Calculated properties

| Crystal | Functional | Remark | Result |
|---|---|---|---|
| orthorhombic SrSn(010) on B27-TiB(001) | r²SCAN+rVV10 | - | interfacial work of separation 1.70 J/m^2; minimum distance across the interface d_min 2.72 Å; work function of SrSn minus that of TiB -1.73 eV |
| orthorhombic MoP2(010) on hexagonal Ti(10-11) | r²SCAN+rVV10 | - | interfacial work of separation 4.43 J/m^2; minimum distance across the interface d_min 2.36 Å; work function of MoP2 minus that of Ti 0.91 eV |
| NiAs-type RhTe(10-11) on rhombohedral MgCN2(11-20) | r²SCAN+rVV10 | this method failed a lab check: work of separation | interfacial work of separation 0.28 J/m^2 |
| Nb(110) bonded to WSi-terminated W5Si3(110) | r²SCAN+rVV10 | this method failed its lab check | interfacial work of separation 4.79 J/m^2; work of adhesion Wad (at most 2γ_metal) 4.79 J/m^2; contact angle θ 21 degrees |
| W(110) bonded to ScB2(10−11) | r²SCAN+rVV10 | - | interfacial work of separation 4.10 J/m^2; work of adhesion Wad (at most 2γ_metal) 4.10 J/m^2; contact angle θ 87 degrees; interfacial separation 1.79 Å |
| TaN(11-20) (P-6m2) on tetragonal TaO2(100) | r²SCAN+rVV10 | - | interfacial work of separation 4.98 J/m^2; minimum distance across the interface d_min 2.11 Å; work function of TaN minus that of TaO2 0.29 eV |
| orthorhombic GeS(100) on tetragonal AgYTe2(101) | r²SCAN+rVV10 | - | interfacial work of separation 0.36 J/m^2; minimum distance across the interface d_min 2.71 Å; interfacial dipole -0.59 eV |
| MoSi2-type TaNi2(001) on hexagonal TaSi2(10-10) | r²SCAN+rVV10 | - | interfacial work of separation 4.63 J/m^2; minimum distance across the interface d_min 2.10 Å; work function of TaNi2 minus that of TaSi2 0.71 eV |
| tetragonal Ta2Ni(101) on cubic TiN(100) | r²SCAN+rVV10 | - | interfacial work of separation 3.32 J/m^2; minimum distance across the interface d_min 1.96 Å; work function of Ta2Ni minus that of TiN 1.60 eV |
| Fm-3m Fe3Si(100) on P4/nmm ThOTe(001) | r²SCAN+rVV10 | this method failed a lab check: work of separation | interfacial work of separation 1.66 J/m^2 |
| Fm-3m HfO2(110) on Ibam SiSe2(010) | r²SCAN+rVV10 | - | interfacial work of separation 0.36 J/m^2; minimum distance across the interface d_min 2.83 Å; interfacial dipole 0.48 eV |
| P-4m2 AlInP2(100) [zincblende (110)] on Fm-3m CeO2(110) | r²SCAN+rVV10 | - | interfacial work of separation 1.93 J/m^2; minimum distance across the interface d_min 1.78 Å; interfacial dipole 2.29 eV |
| Cu(001) bonded to V2C(111) | r²SCAN+rVV10 | - | interfacial work of separation 3.31 J/m^2; work of adhesion Wad (at most 2γ_metal) 3.31 J/m^2; contact angle θ 50 degrees; interfacial separation 1.22 Å |
| orthorhombic MgB4(101) on cubic NaF(100) | r²SCAN+rVV10 | - | interfacial work of separation 0.79 J/m^2; minimum distance across the interface d_min 1.77 Å; interfacial dipole 2.61 eV |
| tetragonal YSi2(001) on orthorhombic Pd3B(001) | r²SCAN+rVV10 | - | interfacial work of separation 3.26 J/m^2; minimum distance across the interface d_min 2.17 Å; work function of YSi2 minus that of Pd3B -0.46 eV |
| I4/mcm Co2B(110) on P21/c ZrO2(11-1) | r²SCAN+rVV10 | this method failed a lab check: work of separation | interfacial work of separation 1.84 J/m^2 |